Simulation summary

GaAl₂(PO₄)₃ [C2] by hybrid DFT (HSE06) → electronic dielectric constant 2.36, refractive index n 1.54, optical anisotropy Δn 0.015, electronic zero-frequency reflectivity R(0) 0.045, clamped-ion polarisability 17.3 Å³ per formula unit
SrMg2Sb2 [P-3m1] by r2SCAN+rVV10 → vib. free energy (50 K) 27 meV per atom, vib. free energy (100 K) 22 meV per atom, vib. free energy (200 K) 0.0 meV per atom, vib. free energy (298 K) -33 meV per atom, vib. free energy (600 K) -178 meV per atom, vib. free energy (1000 K) -429 meV per atom
perovskite KUO₃ by r2SCAN+U and HSE06 → highest LO frequency of the IR-active modes 743 cm⁻¹
sinoite (Si₂ON₂), holes by HSE06+SOC → Seebeck coefficient α for a doping density of 1e+18/cm³ at 900 K 789 uV/K, Seebeck coefficient α for a doping density of 1e+19/cm³ at 900 K 590 uV/K, Seebeck coefficient α for a doping density of 1e+20/cm³ at 900 K 393 uV/K, Seebeck coefficient α for a doping density of 1e+21/cm³ at 900 K 206 uV/K
gallium vanadium oxide Ga₃VO₇ [R3m], holes by HSE06+SOC → peak thermoelectric power factor per relaxation time at room temperature 16 ×10¹⁰ W/(m K² s), peak thermoelectric power factor per relaxation time at 600 K 29 ×10¹⁰ W/(m K² s), peak thermoelectric power factor per relaxation time at 900 K 33 ×10¹⁰ W/(m K² s)
niobium vanadium oxide NbV₂O₆ [P1] by r2SCAN+U and HSE06 → largest squared electromechanical coupling factor for thickness-shear vibration 7.5 %, highest transverse thin-film piezoelectric coefficient e31,f 1.09 C/m², highest piezoelectric harvester figure of merit 5.6 GPa
nickel indium chromium sulfide NiInCr₄S₈ [F4̄3m] by DFT (r2SCAN) → √⟨u²⟩ per Cartesian component for Ni at 298 K 0.092 Å, √⟨u²⟩ per Cartesian component for In at 298 K 0.083 Å, √⟨u²⟩ per Cartesian component for Cr at 298 K 0.077 Å, √⟨u²⟩ per Cartesian component for S at 298 K 0.080 Å
Sr₃GeO [Imma] by r2SCAN+SOC (remark: The undoped crystal's own electrons and holes change the coefficient by 10 μV/K or more up to 10¹⁸ per cm³ at 600 K and up to 10¹⁹ at 900 K, and the second set's often at heavier doping and lower temperature too. Those values hang on the gap, and on giving electrons and holes the same relaxation time. r2SCAN usually makes a gap too narrow. HSE06 gives these bands a gap of 0.56 eV) → thermopower S (undoped, T = 300 K) -8 uV/K, thermopower S (undoped, T = 600 K) -1 uV/K, thermopower S (undoped, T = 900 K) 3 uV/K
indium tin oxide In₄Sn₃O₁₂ [P1] by DFT (r2SCAN) → low-frequency dielectric constant 17.3
SrB₂C₂ [I4/mcm] by DFT (r2SCAN) → frequency of the highest phonon mode 1259 cm⁻¹, average phonon frequency ⟨ω⟩ 592 cm⁻¹, Debye temperature ΘD based on the mean phonon frequency ⟨ω⟩ 1136 K, largest gap in the phonon spectrum 27 cm⁻¹, vibrational energy at 0 K 110.1 meV per atom, constant-volume specific heat (Cv, 298 K) 0.521 J/(g K)
LaCuMg2S4 [Cmcm], electrons by r2SCAN+SOC → peak thermoelectric power factor per relaxation time at room temperature 3.0 ×10¹⁰ W/(m K² s), peak thermoelectric power factor per relaxation time at 600 K 7.6 ×10¹⁰ W/(m K² s), peak thermoelectric power factor per relaxation time at 900 K 12 ×10¹⁰ W/(m K² s)
FeB-type YPt [Pnma] by DFT (r2SCAN) → per cent change in a-axis length for a unit-cell volume change of 1 per cent 0.55, Δb/b (%) per 1% ΔV/V 0.13, percentage change in lattice constant c for a volume change of 1% 0.32